Calculated properties

GaS (space group R-3m), Fe substituting for S, 1 in 26 by rVV10 => substitution energy 4.1 eV
Y5Ge3 (space group P6_3/mcm), substitutional Zr on the Y site (8-fold site), 1 of 20 replaced by optB88-vdW (remark: doubtful: it includes the strain energy of another functional's geometry) => substitution energy 0.5 eV
CaRhZn (space group C2/m), Ag substituting for Zn, 1 in 12 by r²SCAN+D3(BJ) (remark: doubtful: it includes the strain energy of another functional's geometry) => substitution energy 0.5 eV
Ba2CaAl2As4 (space group P-1), substitutional Ge on the Al site, 1 of 8 replaced by r2SCAN (remark: doubtful) => substitution energy 1.7 eV